Formula; Case; Theory; W–O coordination distance for the bound carboxyl group [Å]; W–oxo bond length [Å]; Shortest tungsten–hydroxide bond length [Å]; Maximum W–OH bond distance [Å]
[WO2(C2H4O2)2(OH)2] species in an aqueous medium; "distorted octahedral, singlet, ligand bound by 2 carboxyl O, protonated at carboxyl O ×2; ligand, in any protonation state: acetate"; B3LYP-D4/C-PCM with no outer waters; 2.314; 1.731; 1.976; 1.984